With r2SCAN, we obtain for an O atom (bonded to 1 In, 1 Ga and 1 Zn at 1.86 to 2.05 Å) in amorphous InGaZnO4 (cooled at 3 K/ps) (defect-free, quenched sample 5) (remark: such values missed their lab check; a learned potential made the glass) a quadrupole coupling C_Q of ¹⁷O of 4.63 MHz and a field-gradient asymmetry η of 0.44.